DFT results

- Np₂S₅ in P4₂/nmc, tetragonal: r2SCAN (remark: doubtful: the k-mesh, or the interpolation on it, may be too coarse) net spin moment 0.86 μ_B/atom
- Cs₄IrS₄ in C2/m, monoclinic: LDA (remark: not the ground state; doubtful: the run may have ended in a false, metastable or unconverged electronic or spin state) net spin moment 0.00 μ_B/atom
- Ti5Au7 in C2/m: TM net spin moment 0.34 μ_B/atom
- VCo₆Ge in P4/mmm, tetragonal, -1.5% biaxial strain in the (001) plane: optB88-vdW net spin moment 0.51 μ_B/atom
- TlNiF₃ in Pm3̄m, cubic, on the lattice of TlPdF3: LDA net spin moment 0.40 μ_B/atom; vs experimental value: unstrained TlNiF3 (6H, P63/mmc): saturation moment per atom = 0.084 μB (77 K)
- GdCu₂Al₃ in P6/mmm, hexagonal: r2SCAN net spin moment 1.19 μ_B/atom
- K₂CrCl₂Br₂ in I4/mmm, tetragonal: SCAN net spin moment 0.57 μ_B/atom
- Fe₄Co₅ in I4/mmm, tetragonal: HSE12s net spin moment 2.50 μ_B/atom
- MnFe₂PdNi₂ in Pmmm, orthorhombic: r2SCAN (remark: not the ground state) net spin moment 1.84 μ_B/atom
- Mn3SeO8 in P2: r²SCAN-L (remark: not the ground state) net spin moment 0.75 μ_B/atom
- Zr₄HfCrN₆ in C2/m, monoclinic: WC net spin moment 0.13 μ_B/atom
- CmPt₂ in Fd3̄m, cubic, at 12 GPa: PBEsol net spin moment 2.30 μ_B/atom
- Mg₃MnO₄ in Pmmm, orthorhombic, -0.8% biaxial strain in the (010) plane: PBEsol net spin moment 0.00 μ_B/atom
- NbRuO₄ in Cmmm, orthorhombic, on the lattice of NbGeO4: v2-sregTM net spin moment 0.17 μ_B/atom
- TmMn₂Ge₂ in I4/mmm, tetragonal, +3% biaxial strain in the (110) plane, other dimensions held: PBEsol net spin moment 1.12 μ_B/atom
- CrVO4-type PVO₄ in Cmcm, orthorhombic, spins parallel: SCAN net spin moment 0.33 μ_B/atom